{"formula": "trigonal ZrSnS3Se", "sg": "P3m1, trigonal", "case": "P-for-S substitution (site 2 of 3), 1 in 12", "xc": "r2SCAN+rVV10", "calculated largest gap near EF [eV]": 0.799, "calculated occupied-unoccupied gap [eV]": 0.000}
{"formula": "trigonal Cs4Au6S5", "sg": "P31m, trigonal", "case": "Ba-for-Cs substitution (15-fold site), 25% Ba", "xc": "PBE+D3", "calculated largest gap near EF [eV]": 2.218, "calculated occupied-unoccupied gap [eV]": 0.000}